crystal	symmetry	system	functional	remark	²⁷Al principal hyperfine constant A_ii (smallest in magnitude) [MHz]	intermediate-magnitude principal value of the ²⁷Al hyperfine tensor [MHz]	largest-magnitude principal value of the ²⁷Al hyperfine tensor [MHz]
wurtzite AlN	P63mc	Al on N's site, charge -1, spin 1/2, about Cs symmetry, nucleus: Al with 4 N at 1.86 to 1.90 Å, 4.84 Å from the atom with the most spin, mean of 2 alike	hybrid DFT (HSE06)	rough, as it's sensitive to the k-mesh; the isotropic part lacks core polarization	8.86	8.88	14.0